Simulation summary

Calculations on RbNa3Be4Cl12 [R32] with r²SCAN+rVV10 yield a mean electron effective mass of 0.46 electron masses.

With r²SCAN+rVV10, we obtain for C12H25Cl3CuN4 [R3] a mean electron effective mass of 15.00 electron masses.

Calculations on Mo<sub>2</sub>Se<sub>3</sub>S [P-6m2] with r²SCAN+rVV10 yield a mean electron effective mass of 0.62 electron masses.

With r²SCAN+rVV10, we obtain for HgTl<sub>3</sub>Rb<sub>3</sub>Cl<sub>8</sub> [R-3m] a mean electron effective mass of 1.40 electron masses.

With r²SCAN, we obtain for Cs2GaP3O10 [P21/c] a mean electron effective mass of 0.51 electron masses.

Calculations on Li<sub>2</sub>RbBr<sub>2</sub>Cl [Cmcm] with r²SCAN+rVV10 yield a mean electron effective mass of 0.41 electron masses.

With r²SCAN, we obtain for low clinoenstatite MgSiO<sub>3</sub> a mean electron effective mass of 0.45 electron masses.

With r²SCAN+rVV10, we obtain for C<sub>14</sub>H<sub>14</sub>N<sub>4</sub> [P-1] a mean electron effective mass of 6.00 electron masses.

Calculations on C6H12ClNO2 [P21] with r²SCAN+rVV10 yield a mean electron effective mass of 11.00 electron masses.

With r²SCAN+rVV10, we obtain for Cr<sub>4</sub>AlAgTe<sub>8</sub> [F-43m] a mean electron effective mass of 0.19 electron masses.

Calculations on Rh<sub>2</sub>ZrHfSb<sub>2</sub> [R3m] with r²SCAN yield a mean electron effective mass of 1.40 electron masses.

With r²SCAN+rVV10, we obtain for C<sub>20</sub>H<sub>16</sub>N<sub>4</sub>O<sub>16</sub>Pr<sub>2</sub> [P-1] a mean electron effective mass of 7.20 electron masses.

With r²SCAN, we obtain for Pt<sub>2</sub>RaS<sub>4</sub> [P2<sub>1</sub>/m] a mean electron effective mass of 1.10 electron masses.

Calculations on C7H16N8O4S2 [C2] with r²SCAN+rVV10 yield a mean electron effective mass of 13.00 electron masses.

Calculations on Ce2SnAt2 [R-3m] with r²SCAN+rVV10 yield a mean electron effective mass of 0.55 electron masses.

Calculations on Cs2YbP2O7 [Cm] with r²SCAN yield a mean electron effective mass of 0.48 electron masses.

Calculations on SrAg6F8 [R-3] with r²SCAN yield a mean electron effective mass of 0.63 electron masses.

With r²SCAN+rVV10, we obtain for Sn<sub>2</sub>CdO<sub>2</sub>Br<sub>2</sub> [C2/m] a mean electron effective mass of 0.47 electron masses.

With r²SCAN+rVV10, we obtain for Ta<sub>3</sub>TeI<sub>4</sub>Br<sub>3</sub> [P3m1] a mean electron effective mass of 2.00 electron masses.

With r²SCAN+U, we obtain for Cr<sub>3</sub>BaCsF<sub>12</sub> [C2/c] a mean electron effective mass of 20.00 electron masses.

With r²SCAN+rVV10, we obtain for C<sub>5</sub>H<sub>10</sub>ClNO [P2<sub>1</sub>2<sub>1</sub>2<sub>1</sub>] a mean electron effective mass of 4.70 electron masses.

Calculations on Lu<sub>2</sub>CI<sub>2</sub> [P-3m1] with r²SCAN+rVV10 yield a mean electron effective mass of 0.46 electron masses.

With r²SCAN, we obtain for Cu<sub>5</sub>GdBa<sub>2</sub>S<sub>6</sub> [C2/m] a mean electron effective mass of 0.81 electron masses.

Calculations on C<sub>8</sub>H<sub>8</sub>Br<sub>2</sub> [P2<sub>1</sub>/c] with r²SCAN+rVV10 yield a mean electron effective mass of 0.87 electron masses.